YInF6 (R-3) by r2SCAN+rVV10 => volume per atom 15.3 Å³/atom
tetragonal barium hydride fluoride (BaHF) (P42/mmc) by r²SCAN => total magnetic moment per atom 0.00 μ_B/atom
tetragonal cesium palladium bismuth antimonide (CsPd2BiSb) (I4mm) by GGA-PBE => total magnetic moment per atom 0.00 μ_B/atom
ZnIn2S4 (I-4), (100) surface by HSE06, with the vacuum from r2SCAN+rVV10 => IP_HSE06 7.65 eV, E_vac − E_C (HSE06) 4.99 eV